DFT results

## CaNbO4 (P-1)
MACE-MPA-0 (machine-learned potential) results
modulus of rigidity (Hill average): 28.20 GPa
isotropic Young's modulus in the Voigt–Reuss–Hill (VRH) scheme: 76.03 GPa
Hill-averaged Poisson ratio: 0.348
polycrystalline P-wave velocity: 5.691 km/s
isotropic aggregate VS: 2.749 km/s
Debye temperature (elastic): 376.3 K

## ScRhPtIn, slab cut parallel to the (100) plane, t ≈ 11 Å, outermost In atoms replaced with Sn
HSE06 results
work function φ: 3.96 eV

## LaSn (Cmcm), (001) surface, 13.2 Å film
r²SCAN results
avg. NN distance rNN: 3.144 Å
film thickness (nucleus to nucleus): 11.33 Å
shortest interatomic contact: 2.910 Å

## Ru₃Rh(1 0 0) surface (Imm2), t_film = 8.1 Å
PBEsol results
work function φ: 4.56 eV

## Sn₃Bi₆SbAs₂ (C2/m)
PBEsol results
ΔEf: 0.06 eV per atom

## SrTe2 (Pnma), neutral Sr vacancy, 24-atom cell, Sr-rich
LDA results
remark: doubtful: it includes the strain energy of another functional's geometry
E_form: 5.42 eV

## NbMo₃Se₆Te₂ (P3m1)
r²SCAN+SOC results
mean density of states in a window of roughly ±0.4 eV centred on EF: 0.251 states/eV per atom

## V2Pt9Ag (P4/mmm), neutral Pt vacancy (site 3 of 4), 24-atom cell
r²SCAN results
mean density of states in a window of roughly ±0.4 eV centred on EF: 0.864 states/eV per atom
spin polarization ratio near the Fermi energy: 27.91 %
maximum local spin moment: 1.508 μ_B

## La₂Ni₃AuAs₄ (P4̄m2), neutral vacant As site (site 3 of 3), 40-atom host supercell
r²SCAN results
mean outward relaxation of the nearest neighbours around the defect: -0.291 Å
largest host-atom relaxation distance: 2.317 Å

## Zr2TiSiO8 (Cmm2), neutral Ti vacancy, 48-atom cell, from the pure elements
r²SCAN results
E_form: 15.07 eV

## Mo2Se3Te (Pm), W substituting for Mo (next to 2 Mo, 5 Se and 1 Te), 1 in 8
optB86b-vdW results
mean density of states in a window of roughly ±0.4 eV centred on EF: 0.306 states/eV per atom

## HgGaAlTe₄ (I4̄), substitutional Ag impurity at the Hg site, 1/5 substitution
PBEsol results
computed widest DOS gap near the Fermi level EF: 1.162 eV
computed E_LUMO − E_HOMO: 0.000 eV